{"compound": "Mo4S2Se3Te3", "space_group": "P1, triclinic", "method": "r2SCAN+D3(BJ)", "computed widest gap near the Fermi level [eV]": 0.820, "computed gap between filled and empty levels [eV]": 0.820}
{"compound": "ZrTi2Se6", "system": "neutral Ti vacancy in a sheet, 27-atom cell", "method": "vdW-DF2", "computed widest gap near the Fermi level [eV]": 0.604, "computed gap between filled and empty levels [eV]": 0.604}
{"compound": "Ti2Sn3S8Se2", "space_group": "P3m1", "system": "neutral Sn-on-Ti antisite (site 2 of 2), 45-atom cell", "method": "r2SCAN0", "remark": "doubtful", "computed widest gap near the Fermi level [eV]": 1.323, "computed gap between filled and empty levels [eV]": 1.323}
{"compound": "YRhF6", "space_group": "R-3, rhombohedral", "system": "neutral vacant Rh site, simulation box of 32 atoms", "method": "DD-RSH-CAM", "remark": "doubtful", "computed widest gap near the Fermi level [eV]": 5.244}